DFT results

formula & space group & theory & remark & highest zone-center phonon [cm⁻¹] \\
\hline
MgRuCoSi & F-43m & PET-OMat-S (machine-learned potential) & without LO-TO splitting & 369 \\
monoclinic calcium pyroselenite (CaSe2O5) & C2/c, #15 & MACE-MPA-0 (machine-learned potential) & without LO-TO splitting & 828 \\
tetragonal Al4GaAs2Sb3 & I-4m2, #119 & PET-OMat-S+D3(BJ) (machine-learned potential) & without LO-TO splitting & 359 \\
monoclinic Zr3Hf2YN6 & C2/m, #12 & PBEsol & without LO-TO splitting & 558 \\
monoclinic WZrPdSe6 & Cm, #8 & rVV10 & without LO-TO splitting & 248 \\
tetragonal Mo4V3 & I4/mmm, #139 & MACE-MPA-0 (machine-learned potential) & without LO-TO splitting & 300 \\
MoCo2 & P63/mmc & MACE-MPA-0 (machine-learned potential) & without LO-TO splitting & 306 \\
tetragonal Ga2Pt2Ca & I4/mmm, #139 & PBEsol & without LO-TO splitting & 206 \\